Computed values

GW (G0W0 from PBE) predicts that the (010) surface of AuSnInSe3 [Cmcm] (13.9 Å film) has a computed electronic band gap of 1.6 eV.
WC predicts that a neutral Ga vacancy (4-fold site) in Ga3 Sr3 Zn8 [C2/m] (28-atom cell, chemical potentials of the pure elements) (remark: doubtful: it includes the strain energy of another functional's geometry) has an E_form of 1.9 eV.
PBEsol predicts that Pb4 S5 Sn1(110) [I4/m] (13.1 Å thick) has a surface formation energy of 0.3 J/m2.
rev-vdW-DF2 gives Ag1 Ba4 Ge1(001) [C2/c] (12.3 Å thick) (remark: doubtful: it includes the strain energy of another functional's geometry) a surface formation energy of 0.5 J/m2.
PBEsol gives Cu1 Ni1 P1 [F-43m] a N(E) within ~0.4 eV of EF of 0.588 states/eV per atom.
TM gives Cu1 Ga2 Ru1(110) [P4/mmm] (6.6 Å thick) a work function φ of 4.7 eV.
PBEsol gives a S substitutional on N in Br1 H1 N2 Sr4 [R-3m] (sublattice concentration 1/8) (remark: doubtful) a total spin magnetic moment of the cell of 0.151 Bohr magnetons and a largest on-site spin moment of 0.007 Bohr magnetons.
r2SCAN predicts that As1 Bi3 Sc4 [Cmmm] has an a of 8.347 Å, a unit-cell parameter b of 11.76 Å and a c of 4.140 Å.
r²SCAN+rVV10 predicts that a sheet of C3 Ge2 Si4 Sn1 [Imm2] (1 ML) has a cleavage energy Ecl of 0.3 J/m2.
HSE06 predicts that Br1 Cl3 H2 Li1 Rb1 [P1] has a computed electronic band gap of 5.9 eV.
PBEsol gives Ag1 Al6 Sr1 [P4/mmm] a N(E) within ~0.4 eV of EF of 0.272 states/eV per atom.
LDA gives a (010) film of Si1 Ti1 (~8 Å thick, outermost Ti replaced by Hf) a computed electronic band gap of 0.0 eV.
PET-OMat-S (machine-learned potential) predicts that Ni substituting for Ag in MnAu2Ag [I-4m2] (1 in 9) has a substitution energy E_sub of 0.0 eV.
PBEsol predicts that Na2Li3RuO4 [C2] (remark: doubtful) has an electron effective mass m* of 2.93 m₀.
HSEsol gives MnP-type RhSb(001) (6.3 Å thick) a computed electronic band gap of 0.0 eV.
HSE06 predicts that a Mn substitutional on Cu in Cu1 La2 Pd2 [C2/m] (sublattice concentration 1/6) (remark: doubtful: it includes the strain energy of another functional's geometry) has a substitution energy E_sub of 0.0 eV.